Simulation summary

LiBaLaCl6 (P3) | DD-RSH-CAM with spin-orbit coupling | theoretical bandgap 7.63 eV
ordered In0.5Ga0.5Se (R3m) | r2SCAN+rVV10 | exfoliation energy per unit area 15.1 meV Å⁻²
RbKWO4 (C2/m) | r2SCAN | theoretical density 4.57 g cm⁻³ | ΔE vs. competing phases 6 meV per atom | cohesion energy 5.35 eV atom⁻¹
CaMn2N2 (P-3m1) | r2SCAN | electron band mass 1.32 m₀